First-principles data

We ran DFT (r2SCAN) on Fe incorporated on the Al sublattice (FeAl) in rhombohedral LaAlO$_3$ (space group R-3c) (lowest-energy structure taken separately for each charge) (remark: rough, as the host's stress is far from linear; the supercell may bias an open shell's anisotropy; not checked against measurements) and found that its biaxial strain coefficient of the formation energy ((001) plane, tensile strain positive) in charge state -1, Fermi energy at the valence-band maximum is -252 meV/% and its dE^f/dε under [100] uniaxial tension, charge state -1, E$_F$ = E$_V$ is -57 meV/%. We ran DFT (r2SCAN) on Cl on O's site next to N on O's site in alpha-Al2O3 (space group R-3c) (in its lowest form at each charge) (remark: the supercell may bias an open shell's anisotropy; not checked against measurements) and found that its biaxial strain coefficient of the formation energy ((001) plane, tensile strain positive) in charge state +1, Fermi energy at the valence-band maximum is -266 meV/%, its dE_f/dε for uniaxial stress ∥ [100] (ε > 0 in tension, q = +1, E$_F$ = E$_{VBM}$, min. over orientations) is -102 meV/% and its formation energy change per unit tensile strain under [100] uniaxial stress, highest value over orientations, q = +1, E$_F$ at the valence band maximum is -78 meV/%. We ran hybrid DFT (HSE06) on N on O's site next to Y on Hf's site in monoclinic HfO2 (space group P21/c) (in its lowest form at each charge) (remark: the supercell may bias an open shell's anisotropy; not checked against measurements) and found that its biaxial strain coefficient of the formation energy ((001) plane, tensile strain positive) in charge state +3, Fermi energy at the valence-band maximum is -126 meV/% and its dE^f/dε under [100] uniaxial tension, charge state +3, E$_F$ = E$_V$ is -66 meV/%.